First-principles data

According to PBEsol ΔSCF on HSE06 geometries, an O atom (bonded to 2 Si at 1.61 to 1.62 Å with an angle of 158°; 3.3 Å from the defect's centre; 0.7 Å into the amorphous SiO2 from the interface) at an N dangling bond (backed by two Si) with O in place of the N (charge 0; 1.9 Å into the amorphous SiO2 from the interface) in a stack of nitrided SiO2 on Si(001) (remark: atoms' shifts narrowly missed their lab check; one small model of the interface) has an O 1s XPS peak shift toward higher binding energy from the average position inside the amorphous SiO$_2$ before the defect is introduced of -0.80 eV, an initial-state contribution to the O 1s core-level shift relative to the mean line position inside defect-free amorphous SiO$_2$ of -0.04 eV and a ΔBE(O 1s), final-state component, w.r.t. avg. BE inside defect-free a-SiO$_2$ of -0.76 eV. At the r2SCAN ΔSCF level, Ga on Sn's site in rutile SnO2 (P42/mnm) (charge -1, atom: O with 1 Ga at 2.01 Å and 2 Sn at 2.03 to 2.05 Å, 2.0 Å from the defect) (remark: such values missed their lab check) shows a ΔBE(O 1s) vs. defect-free bulk of -0.76 eV, an initial-state term of ΔE$_B$(O 1s) (defective minus perfect crystal) of -0.74 eV and a final-state relaxation contribution to the O 1s BE shift from the perfect-lattice value of -0.02 eV. At the HSE06 ΔSCF on r2SCAN geometries level, an O atom (neighbours Ga at 1.87 Å (which has 4 O), Zn at 2.00 Å (4 O), Zn at 2.13 Å (4 O), In at 2.22 Å (6 O); 2.42 Å from the defect) at interstitial H (charge -1; as H on metal; nearest metals Zn at 1.7 Å, Zn at 1.9 Å, In at 2.2 Å, Ga at 2.7 Å and Ga at 3.1 Å) in amorphous InGaZnO4 (cooled at 3 K/ps) (remark: not checked against measurements; a learned potential made the glass; usually not the lowest form at this charge; includes a lasting rearrangement of the glass; without the cell's charged background, about 0.2 eV higher per unit of positive charge) shows an O 1s core-level binding energy shift relative to the O average in the defect-free film of -0.05 eV. At the r2SCAN ΔSCF level, a hydroxyl's O at interstitial H (charge -1; with two electrons trapped on metals) in Ga$_2$O$_3$ (amorphous) (remark: a learned potential made the glass; without the cell's charged background, about 0.2 eV higher per unit of positive charge; most sites include a lasting rearrangement of the glass; most sites are probably less stable than at charge +1) shows an O 1s ⟨ΔE$_b$⟩ over 16 sites (zero at the mean O binding energy of the film without defects) of 0.64 eV, an O 1s core-level shift (CLS) from the mean O 1s BE of the defect-free film, minimum across 16 sites of -0.17 eV and a ΔBE(O 1s) relative to the O mean in the defect-free film (max of 16 sites) of 1.93 eV. According to PBEsol ΔSCF on r2SCAN+rVV10 geometries, an O atom (bonded to C; O-C 1.15 Å; one of 2 alike) of intact adsorbed Co(CO)3(NO) on bare (100)-oriented silicon surface with asymmetric dimers in a primitive (2×2) pattern (0.85 nm⁻² coverage) (remark: not checked against measurements; less sure, as electrons probably drifted into a level that the hole pulls down) has an E$_B$(O 1s) − E$_B$(O 1s, O bonded to C in Co(CO)$_3$(NO) gas) of -2.31 eV. At the r2SCAN ΔSCF level, an O atom (neighbours Zn at 1.94 Å (which has 4 O), Zn at 1.96 Å (4 O), Zn at 1.96 Å (4 O), In at 2.28 Å (6 O); 3.84 Å from the defect) at an O vacancy holding one H (charge +1; as H on metal; the missing O was bonded to 2 In and 2 Zn; nearest metals Zn at 2.0 Å, In at 2.2 Å, Zn at 2.2 Å, In at 2.3 Å and Ga at 3.7 Å) in amorphous phase of In-Ga-Zn-O with 5:1:6 cation stoichiometry (remark: not checked against measurements; a learned potential made the glass; without the cell's charged background, about 0.2 eV higher per unit of positive charge) shows an O 1s core-level binding energy shift relative to the O average in the defect-free film of -0.13 eV. According to LAK ΔSCF on r2SCAN geometries, an O atom (bonded to 3 Hf at 2.06 to 2.22 Å; 3.0 Å from the defect's centre; 3.2 Å into the monoclinic HfO2(001) from the electrode's outer plane) at interstitial O (2.1 Å into the monoclinic HfO2(001) from the electrode's outer plane) in a stack of m-phase HfO$_2$(001) contacted on both sides by Ti$_3$AlC(001) (remark: atoms' shifts narrowly missed their lab check; one small model of the interface; includes a wider rearrangement of the stack; the stack's own moments are left out; the shift's zero is unsure by a few tenths of an eV) has a ΔBE(O 1s) vs. the defect-free m-HfO$_2$(001) mean at 3–5.5 Å from the metal of -0.44 eV. According to HSE06 ΔSCF on r2SCAN geometries, sodium incorporated on the hafnium sublattice (Na$_\text{Hf}$) in monoclinic HfO$_2$ (charge -3, atom: O with 2 Hf at 1.94 to 2.02 Å and 1 Na at 2.21 Å, 2.2 Å from the defect) (remark: such values missed their lab check) has a ΔE$_B$(O 1s) relative to the same site in the perfect lattice of -1.49 eV and an O 1s XPS chemical shift vs. the mean of all oxygen sites in the defect-free crystal of -1.75 eV. At the r2SCAN ΔSCF level, an O atom (of a hydroxyl; neighbours Ga at 2.02 Å (which has 5 O), Ga at 2.02 Å (5 O), Zn at 2.29 Å (5 O); H at 0.971 Å; 0.97 Å from the defect) at interstitial H (charge -1; as a hydroxyl; nearest metals Ga at 2.5 Å, Ga at 2.6 Å, Zn at 2.7 Å, Zn at 2.7 Å and Zn at 3.0 Å) in amorphous phase of In-Ga-Zn-O with 2:1:2 cation stoichiometry (remark: a learned potential made the glass; it may ionize in a larger cell; metals trap two of the electrons, and in HSE06 such forms are almost never as stable as charge +1; includes a lasting rearrangement of the glass; without the cell's charged background, about 0.2 eV higher per unit of positive charge) shows an O 1s core-level binding energy shift relative to the O average in the defect-free film of 1.37 eV. At the LAK ΔSCF on r2SCAN geometries level, an O atom (neighbours Ga at 1.86 Å (which has 4 O), Ga at 1.88 Å (4 O), Ga at 1.92 Å (4 O)) in amorphous phase of In-Ga-Zn-O with 1:4:1 cation stoichiometry (quenched, defect-free, sample ID 2) (remark: not checked against measurements; a learned potential made the glass) shows an O 1s core-level binding energy shift relative to the O average in the defect-free film of 0.46 eV. According to r2SCAN ΔSCF, an O atom (neighbours Ga at 1.85 Å (which has 4 O), In at 2.04 Å (5 O), In at 2.22 Å (5 O); 2.87 Å from the defect) at an O vacancy (charge +2; the missing O was bonded to 3 In; nearest metals In at 2.3 Å, In at 2.5 Å, In at 3.0 Å, In at 3.2 Å and In at 3.5 Å) in amorphous In-Ga-Zn oxide (In:Ga:Zn = 10:1:1) (remark: not checked against measurements; a learned potential made the glass; without the cell's charged background, about 0.2 eV higher per unit of positive charge) has an O 1s core-level binding energy shift relative to the O average in the defect-free film of 0.64 eV. According to HSE06 ΔSCF on r2SCAN geometries, an O atom (neighbours Ga at 1.78 Å (which has 4 O), Zn at 2.00 Å (5 O), In at 2.08 Å (6 O); 3.02 Å from the defect) at interstitial H (charge -1; as H on metal; nearest metals Ga at 1.6 Å, Ga at 2.4 Å, Zn at 2.5 Å, Zn at 3.0 Å and In at 3.5 Å) in amorphous phase of In-Ga-Zn-O with 2:2:1 cation stoichiometry (remark: not checked against measurements; a learned potential made the glass; usually not the lowest form at this charge; includes a lasting rearrangement of the glass; without the cell's charged background, about 0.2 eV higher per unit of positive charge) has an O 1s core-level binding energy shift relative to the O average in the defect-free film of -0.59 eV. At the PBEsol ΔSCF on r2SCAN geometries level, an O atom (bonded to 1 W at 2.02 Å and 2 Hf at 2.11 to 2.32 Å; 1.7 Å into the orthorhombic Hf0.5Zr0.5O2 from the electrode's outer plane that the polarization points away from) in a stack of orthorhombic Hf0.5Zr0.5O2 between W(001) electrodes with 6.0 more O per nm² (remark: atoms' shifts narrowly missed their lab check; one small model of the interface; the stack has a lower, rebuilt form; the shift's zero is unsure by a few tenths of an eV) shows an O 1s core-electron binding-energy shift ΔE$_b$ against the average of the orthorhombic Hf$_{0.5}$Zr$_{0.5}$O$_2$ region 3–5.5 Å from the metal of -0.59 eV, an initial-state part of the O 1s shift (relative to the mean line 3 to 5.5 Å from the metal in the orthorhombic Hf0.5Zr0.5O2) of 0.03 eV and a final-state (screening) part of the O 1s shift (relative to the mean line 3 to 5.5 Å from the metal in the orthorhombic Hf0.5Zr0.5O2) of -0.62 eV. According to r2SCAN ΔSCF on HSE06 geometries, an O atom (bonded to 2 Al at 1.76 to 1.89 Å and 1 Ga at 2.05 Å; 1.0 Å into the amorphous Al2O3 from the interface) in a stack of Al$_2$O$_3$ on (110) In$_{0.5}$Ga$_{0.5}$As (remark: atoms' shifts narrowly missed their lab check; one small model of the interface; the alloy is an ordered stand-in) has an oxygen 1s binding energy minus its average over the interior of the amorphous Al$_2$O$_3$ layer of -1.39 eV. At the HSE06 ΔSCF on r2SCAN geometries level, an O atom (neighbours Zn at 1.88 Å (which has 3 O), Zn at 1.93 Å (5 O), Zn at 1.94 Å (4 O); 3.32 Å from the defect) at an O vacancy (charge 0; the missing O was bonded to 2 In and 2 Zn; nearest metals Zn at 1.7 Å, In at 2.0 Å, In at 2.1 Å, Zn at 2.4 Å and In at 3.2 Å) in amorphous In-Ga-Zn oxide (In:Ga:Zn = 1:1:2) (remark: not checked against measurements; a learned potential made the glass) shows an O 1s core-level binding energy shift relative to the O average in the defect-free film of -1.23 eV. At the LAK ΔSCF on r2SCAN geometries level, an O atom (neighbours Ga at 1.89 Å (which has 4 O), In at 2.11 Å (6 O), Zn at 2.14 Å (4 O), In at 2.25 Å (6 O); 3.95 Å from the defect) at an O vacancy (charge +2; the missing O was bonded to 2 In, 1 Ga and 1 Zn; nearest metals Zn at 2.2 Å, Ga at 2.4 Å, In at 2.4 Å, In at 2.6 Å and Zn at 3.5 Å) in amorphous phase of In-Ga-Zn-O with 2:1:1 cation stoichiometry (remark: not checked against measurements; a learned potential made the glass; without the cell's charged background, about 0.2 eV higher per unit of positive charge) shows an O 1s core-level binding energy shift relative to the O average in the defect-free film of 0.40 eV. According to r2SCAN ΔSCF on HSE06 geometries, an O atom (bonded to 2 Al at 1.79 to 1.89 Å and 1 Zn at 1.90 Å; 2.9 Å from the defect's centre; 0.1 Å into the amorphous InGaZn4O7 from the interface) at C on O's site with added H (charge +3; 1.8 Å into the amorphous InGaZn4O7 from the interface) in a stack of a-Al$_2$O$_3$/a-InGaZn$_4$O$_7$ stack (remark: atoms' shifts narrowly missed their lab check; one small model of the interface; includes a wider rearrangement of the stack; a lower structure may be missing) has an O 1s XPS peak shift toward higher binding energy from the average position inside the amorphous InGaZn$_4$O$_7$ before the defect is introduced of 0.59 eV. At the PBEsol ΔSCF on HSE06 geometries level, an O atom (bonded to 2 Si at 1.59 to 1.60 Å with an angle of 162°; 3.4 Å from the defect's centre; 1.9 Å into the amorphous SiO2 from the interface at the C face (000-1) of 4H-SiC) at a C dangling bond (backed by three Si) with added F (charge 0; at the interface at the C face (000-1) of 4H-SiC) in a stack of SiO$_2$ on the {0001} faces of 4H-SiC (structural model 3) (remark: atoms' shifts narrowly missed their lab check; one small model of the interface) shows a ΔBE (O 1s, same atom, with defect minus without) of -0.11 eV, an initial-state term of ΔE$_B$(O 1s) relative to the same atom in the defect-free model of -0.14 eV and a final-state component of the O 1s CLS vs. the same atom in the defect-free cell of 0.03 eV. At the r2SCAN ΔSCF on HSE06 geometries level, an O atom (bonded to 2 Si at 1.62 to 1.64 Å with an angle of 148°; 0.4 Å into the Si0.5Ge0.5 from the interface) in a stack of relaxed-Si$_{0.5}$Ge$_{0.5}$(001)/SiO$_2$ heterostructure (remark: atoms' shifts narrowly missed their lab check; one small model of the interface; the alloy is an ordered stand-in; includes this model's interface dipole) shows an oxygen 1s binding energy minus its average over the interior of the amorphous SiO$_2$ layer of -1.43 eV. At the LAK ΔSCF on r2SCAN geometries level, an O atom (of a hydroxyl; neighbours Ga at 2.07 Å (which has 5 O), In at 2.23 Å (6 O), In at 2.25 Å (5 O); H at 0.978 Å; 0.98 Å from the defect) at interstitial H (charge +1; as a hydroxyl; nearest metals Ga at 2.5 Å, In at 2.7 Å, Zn at 2.7 Å, In at 2.9 Å and Ga at 2.9 Å) in amorphous phase of In-Ga-Zn-O with 1:2:1 cation stoichiometry (remark: a learned potential made the glass; without the cell's charged background, about 0.2 eV higher per unit of positive charge) shows an O 1s core-level binding energy shift relative to the O average in the defect-free film of 1.41 eV. According to r2SCAN ΔSCF on r2SCAN+rVV10 geometries, an O atom (in C6H19AlHfN3O2; bonded to H and Al; accepting an H bond from O) of the adsorbed product of the step Al-O-H* + Hf(NMe2)4 → Al-O-Hf(NMe2)3* + HNMe2 (earlier: AlMe3 monomer binds at O-H and loses Me as CH4, then H2O replaces the grafted group's Me with OH, releasing CH4 (twice)) on SiO$_2$(101) (α-cristobalite, single SiOH: 4.9 nm⁻²) (0.61 nm⁻² coverage) (remark: not checked against measurements; the product may have lower forms) has an O 1s core-level shift with respect to O bound to 2 H atoms in gaseous H$_2$O of -1.97 eV, an initial-state O 1s chemical shift referenced to O bonded to 2 H atoms in the free H$_2$O molecule of 0.04 eV and a screening contribution to the O 1s binding energy shift with respect to O bound to 2 H atoms in gaseous H$_2$O of -2.01 eV. According to r2SCAN ΔSCF, an O atom (neighbours Ga at 1.80 Å (which has 4 O), Zn at 1.89 Å (4 O), Zn at 1.93 Å (4 O); 3.23 Å from the defect) at interstitial H (charge -1; as H on metal; nearest metals Ga at 1.6 Å, Ga at 2.1 Å, Ga at 2.9 Å, Zn at 3.1 Å and Zn at 3.2 Å) in amorphous Ga-Zn-O with Ga:Zn = 2:1 (remark: not checked against measurements; a learned potential made the glass; usually not the lowest form at this charge; includes a lasting rearrangement of the glass; without the cell's charged background, about 0.2 eV higher per unit of positive charge) has an O 1s core-level binding energy shift relative to the O average in the defect-free film of -0.85 eV. According to LAK ΔSCF on r2SCAN geometries, an O atom (neighbours Ga at 1.81 Å (which has 4 O), Zn at 1.88 Å (4 O), Zn at 1.91 Å (4 O); 2.96 Å from the defect) at an O vacancy (charge +2; the missing O was bonded to 1 Ga and 3 Zn; nearest metals Zn at 2.0 Å, Zn at 2.5 Å, Zn at 2.7 Å, Ga at 2.8 Å and Ga at 3.1 Å) in amorphous In-Ga-Zn oxide (In:Ga:Zn = 1:3:6) (remark: not checked against measurements; a learned potential made the glass; includes a lasting rearrangement of the glass; without the cell's charged background, about 0.2 eV higher per unit of positive charge) has an O 1s core-level binding energy shift relative to the O average in the defect-free film of -0.41 eV. At the PBEsol ΔSCF on HSE06 geometries level, an O atom (bonded to 1 Si at 1.62 Å, 1 Hf at 2.09 Å and 1 La at 2.65 Å; 0.2 Å into the amorphous HfO2 from the SiO2/HfO2 interface nearest the channel's upper face) in a stack of La-doped HfO$_2$/SiO$_2$ bilayer on the Si(001) substrate (remark: atoms' shifts narrowly missed their lab check; one small model of the interface; includes this model's interface dipole) shows an O 1s binding energy shift with respect to the average peak position within the amorphous SiO$_2$ on the upper surface of the channel of -1.12 eV, an initial-state contribution to the O 1s core-level shift relative to the mean line position inside the amorphous SiO$_2$ on the upper face of the channel of -0.53 eV and an O 1s CLS, final-state part (ref. mean line inside a-SiO$_2$ on top channel face) of -0.59 eV. At the r2SCAN ΔSCF level, an O atom (of a hydroxyl; neighbours In at 2.15 Å (which has 6 O), In at 2.19 Å (5 O); H at 0.972 Å; 0.97 Å from the defect) at interstitial H (charge -1; as a hydroxyl; nearest metals In at 2.6 Å, In at 2.6 Å, In at 3.2 Å, Ga at 3.2 Å and In at 3.3 Å) in amorphous In-Ga-O with In:Ga = 3:1 (remark: a learned potential made the glass; it may ionize in a larger cell; metals trap two of the electrons, and in HSE06 such forms are almost never as stable as charge +1; without the cell's charged background, about 0.2 eV higher per unit of positive charge) shows an O 1s core-level binding energy shift relative to the O average in the defect-free film of 0.94 eV. At the r2SCAN ΔSCF on HSE06 geometries level, an O atom (bonded to 1 Si at 1.60 Å and 1 Al at 1.71 Å with an angle of 119°; 3.6 Å from the defect's centre; 1.1 Å into the amorphous SiO2 from the interface) at interstitial H (charge -1; 1.5 Å into the amorphous Al2O3 from the interface) in a stack of amorphous Al2O3 on amorphous SiO2 (remark: atoms' shifts narrowly missed their lab check; one small model of the interface) shows a ΔBE (O 1s, same atom, with defect minus without) of -0.61 eV. At the HSE06 ΔSCF on r2SCAN geometries level, zinc incorporated on the hafnium sublattice (Zn$_\text{Hf}$) in HfSiO$_4$ (I4$_1$/amd) (charge -2, atom: O with 1 Si at 1.61 Å, 1 Zn at 2.11 Å and 1 Hf at 2.17 Å, 2.1 Å from the defect) (remark: such values missed their lab check) shows a ΔBE(O 1s) vs. defect-free bulk of -1.22 eV. At the r2SCAN ΔSCF level, an O atom (neighbours Zn at 2.02 Å (which has 5 O), Zn at 2.05 Å (5 O), In at 2.20 Å (6 O), In at 2.26 Å (5 O)) in amorphous In-Zn-O with In:Zn = 1:5 (quenched, defect-free, sample ID 2) (remark: not checked against measurements; a learned potential made the glass) shows an O 1s core-level binding energy shift relative to the O average in the defect-free film of -0.24 eV. According to PBEsol ΔSCF on r2SCAN geometries, an O atom (bonded to 1 Ti at 1.80 Å and 2 Al at 1.88 to 1.96 Å; 1.9 Å into the amorphous Al2O3 from the electrode's outer plane) in a stack of amorphous Al$_2$O$_3$ layer between (001)-oriented TiN electrodes with an additional 5.2 oxygen atoms per square nanometre (remark: atoms' shifts narrowly missed their lab check; one small model of the interface; the stack has a lower, rebuilt form; the shift's zero is unsure by a few tenths of an eV) has an O 1s CLS vs. mean BE in a-Al$_2$O$_3$ at 3–5.5 Å from the metal of -0.75 eV, an initial-state O 1s core-level BE shift (zero at the mean line 3–5.5 Å from the metal in amorphous Al$_2$O$_3$) of 0.45 eV and an electronic relaxation contribution to the O 1s BE shift vs. the average over oxygen atoms 3 to 5.5 Å from the metal in amorphous Al$_2$O$_3$ of -1.20 eV. According to r2SCAN ΔSCF, an O atom (bonded to 4 Al at 1.82 to 2.08 Å; 3.1 Å into the amorphous Al2O3 from the electrode's outer plane) in a stack of amorphous Al2O3 between Mo(110) electrodes (remark: atoms' shifts narrowly missed their lab check; one small model of the interface; the stack has a lower, rebuilt form; the shift's zero is unsure by a few tenths of an eV) has an O 1s CLS vs. mean BE in a-Al$_2$O$_3$ at 3–5.5 Å from the metal of -0.08 eV. At the PBEsol ΔSCF on r2SCAN geometries level, a gallium vacancy complexed with oxygen incorporated on the nitrogen sublattice (V$_\text{Ga}$–O$_\text{N}$) in GaN (charge -2, atom: O with 3 Ga at 1.89 to 1.90 Å, part of the defect) (remark: such values missed their lab check) shows an O 1s binding energy minus that of oxygen substituting for nitrogen in charge state +1 of -1.87 eV. According to r2SCAN ΔSCF on HSE06+D3(BJ) geometries, an O atom (bonded to 1 O at 1.44 Å and 3 Hf at 2.29 to 2.32 Å; 1.4 Å from the defect's centre; 3.2 Å into the amorphous HfO2 from the interface) at an O dangling bond (backed by one Hf) (charge +1; 2.4 Å into the amorphous HfO2 from the interface) in a stack of amorphous HfO2 on monolayer MoS2 (remark: atoms' shifts narrowly missed their lab check; one small model of the interface; atoms move off their sites) has a ΔBE (O 1s, same atom, with defect minus without) of 3.06 eV.